crystal & space group & functional & excess of the least direct gap over the band gap by DD-r2SCANH [eV] \\
\hline
Ba2BrN & R-3m, No. 166 & DD-r2SCANH with spin-orbit coupling & 0.00 \\
BaClHO & P63mc, No. 186 & DD-r2SCANH with spin-orbit coupling & 0.22 \\
F5In4Li & I4/m, No. 87 & DD-r2SCANH with spin-orbit coupling & 0.04 \\
Br3NaSn & R3c, No. 161 & DD-r2SCANH with spin-orbit coupling & 0.01 \\
La2O4SiTe & Pbcm, No. 57 & DD-r2SCANH with spin-orbit coupling & 0.03 \\
Sr2ZrO4 & Pbca & DD-r2SCANH with spin-orbit coupling & 0.06 \\
Na2O4TiZn & P2/c, No. 13 & DD-r2SCANH with spin-orbit coupling & 0.04 \\
CoMgO4Rh & Imma, No. 74 & DD-r2SCANH with spin-orbit coupling & 0.00 \\
As2O6Pb & P-31m, No. 162 & DD-r2SCANH with spin-orbit coupling & 0.37 \\
Cl6Pb2Ra & Immm, No. 71 & DD-r2SCANH with spin-orbit coupling & 0.10 \\
F3H2NZn2 & Cm, No. 8 & DD-r2SCANH with spin-orbit coupling & 0.06 \\
CdMg2P2 & P-3m1, No. 164 & DD-r2SCANH with spin-orbit coupling & 0.83 \\
wolframite-type MgO4W & - & DD-r2SCANH with spin-orbit coupling & 0.07 \\
BrPZn2 & Pna21, No. 33 & DD-r2SCANH with spin-orbit coupling & 0.00 \\
B2BaO6Th & R-3, No. 148 & DD-r2SCANH with spin-orbit coupling & 0.00 \\
Ag2Br6Zr & C2/m, No. 12 & DD-r2SCANH with spin-orbit coupling & 0.04 \\
dolomite-type B2BaO6Ti & R-3, No. 148 & DD-r2SCANH with spin-orbit coupling & 0.00 \\
BaO & R3m & DD-r2SCANH with spin-orbit coupling & 0.01 \\
I2Pb & P-62m, No. 189 & DD-r2SCANH with spin-orbit coupling & 0.41 \\
Pb5Bi2O4F8 & Imm2 & DD-r2SCANH with spin-orbit coupling & 0.39 \\
CaMoO6Te & P-421m, No. 113 & DD-r2SCANH with spin-orbit coupling & 0.03 \\
α-SeSn & Pnma, No. 62 & DD-r2SCANH with spin-orbit coupling & 0.08 \\